Computed values

Compound; Case; Functional; Remark; Segregation energy from the film's middle (negative if favorable) [eV per La]
M-phase (P21/c) HfO2 (-111) film with 6 layers of metal ions and vacuum on both sides; bare, doped with 1 La for Hf and 1 interstitial H per 44 Å² cell, dopants in the second cation layer; one-shot HSE06 on r2SCAN+rVV10 orbitals and geometries; the same calculation in r2SCAN+rVV10 missed its lab check; -0.111